First-principles data

[r2SCAN+rVV10 shifted to the HSE06 gap] C9H14N4NiS4 (P-1, triclinic): E_onset (direct absorption, α = 1/μm) = 3.40 eV, calculated onset energy in excess of the band gap Eg = 0.12 eV, E_onset (direct absorption, α = 10/μm) = 3.90 eV, α_direct at λ = 589 nm = 0.00 per μm, ideal solar cell efficiency for a 0.5 μm thick absorber with direct absorption only = 1.4 %